{"compound": "gas-phase ion-pair formation e⁻ + MnMe(CO)2 → Mn(CO)2⁺ + CH3⁻ + e⁻", "method": "B2GP-PLYP-D3(BJ)//ωB97X-D3(BJ)", "remark": "not checked against measurements; spin-contaminated", "thermochemical threshold E_th(0 K) [eV]": 8.32}